Q: What does PET-MAD-S 1.6 (machine-learned potential) give for monoclinic Sr2Ca3Zn2 in C2/m (remark: without LO-TO splitting)?
A: The highest-frequency Γ mode without LO–TO splitting is 155 cm-1.

Task: estimate the MACE-MPA-0 (machine-learned potential) result for monoclinic RuSbAs in P2_1/c (remark: without LO-TO splitting).
Answer: highest-frequency Γ mode without LO–TO splitting 230 cm-1

Q: What does GGA-PBEsol give for tetragonal BaMnP in P4/nmm (remark: without LO-TO splitting)?
A: The highest-frequency Γ mode without LO–TO splitting is 390 cm-1.

Q: What does GGA-PBEsol give for monoclinic FePdNi4 in C2/m (remark: without LO-TO splitting)?
A: The highest-frequency Γ mode without LO–TO splitting is 283 cm-1.

Q: What does GGA-PBEsol give for cubic ScPtPdIn in F-43m (remark: without LO-TO splitting)?
A: The highest-frequency Γ mode without LO–TO splitting is 219 cm-1.

Task: estimate the GGA-PBEsol result for monoclinic K2TiBr4I2 in C2/m (remark: without LO-TO splitting).
Answer: highest-frequency Γ mode without LO–TO splitting 255 cm-1

Task: estimate the rVV10 result for orthorhombic TlCrO2Cl2 in Pmm2 (remark: without LO-TO splitting).
Answer: highest-frequency Γ mode without LO–TO splitting 574 cm-1

Task: estimate the MACE-MPA-0 (machine-learned potential) result for tetragonal BaPt2Zn4 in P4_2/mnm (remark: without LO-TO splitting).
Answer: highest-frequency Γ mode without LO–TO splitting 164 cm-1

Task: estimate the GGA-PBEsol result for rhombohedral YNi4Ga2Al in R-3m (remark: without LO-TO splitting).
Answer: highest-frequency Γ mode without LO–TO splitting 404 cm-1

Q: What does PET-MAD-S 1.6 (machine-learned potential) give for tetragonal Sc2Cu2Sn in P4/mbm (remark: without LO-TO splitting)?
A: The highest-frequency Γ mode without LO–TO splitting is 245 cm-1.

Task: estimate the PBEsol+SOC result for tetragonal Au2Zn2In in P4/mbm (remark: without LO-TO splitting).
Answer: highest-frequency Γ mode without LO–TO splitting 185 cm-1

Q: What does GGA-PBEsol give for monoclinic Co2Ag2Cu in C2/m (remark: without LO-TO splitting)?
A: The highest-frequency Γ mode without LO–TO splitting is 243 cm-1.

Q: What does SevenNet-0 (machine-learned potential) give for monoclinic FeNb2O6 in C2/m (remark: without LO-TO splitting)?
A: The highest-frequency Γ mode without LO–TO splitting is 835 cm-1.

Q: What does GGA-PBEsol give for Ti3InS6 in R-3 (remark: without LO-TO splitting)?
A: The highest-frequency Γ mode without LO–TO splitting is 414 cm-1.

Task: estimate the GGA-PBEsol result for hexagonal Sc2Fe3Al in P6_3/mmc (remark: without LO-TO splitting).
Answer: highest-frequency Γ mode without LO–TO splitting 381 cm-1

Q: What does SevenNet-0 (machine-learned potential) give for orthorhombic WVO4 in Pmn2_1 (remark: doubtful: it relaxed to a cell whose proportions differ from the given one's by over 8%; without LO-TO splitting)?
A: The highest-frequency Γ mode without LO–TO splitting is 678 cm-1.

Q: What does GGA-PBEsol give for Sr2Ti2AsSbOF2 in I4mm (remark: without LO-TO splitting)?
A: The highest-frequency Γ mode without LO–TO splitting is 520 cm-1.

Q: What does PET-OMat-S (machine-learned potential) give for tetragonal Cu2GaAsSe4 in I-42m (remark: without LO-TO splitting)?
A: The highest-frequency Γ mode without LO–TO splitting is 215 cm-1.

Task: estimate the GGA-PBEsol result for Cu5Zn6 in Immm (remark: without LO-TO splitting).
Answer: highest-frequency Γ mode without LO–TO splitting 243 cm-1

Task: estimate the Stillinger-Weber (force field) result for orthorhombic CdHg2Se2Te in Cmc2_1 (remark: without LO-TO splitting).
Answer: highest-frequency Γ mode without LO–TO splitting 229 cm-1

Task: estimate the PET-OMAD-S (machine-learned potential) result for rhombohedral Rh3In4 in R-3m (remark: without LO-TO splitting).
Answer: highest-frequency Γ mode without LO–TO splitting 193 cm-1

Task: estimate the GGA-PBEsol result for hexagonal Hf3Ir2CuAl3 in P-62m (remark: without LO-TO splitting).
Answer: highest-frequency Γ mode without LO–TO splitting 308 cm-1

Q: What does MACE-MPA-0 (machine-learned potential) give for rhombohedral BaPdAg2Ga4 in R-3m (remark: without LO-TO splitting)?
A: The highest-frequency Γ mode without LO–TO splitting is 138 cm-1.

Q: What does rVV10 give for monoclinic PdP2S6 in C2 (remark: without LO-TO splitting)?
A: The highest-frequency Γ mode without LO–TO splitting is 548 cm-1.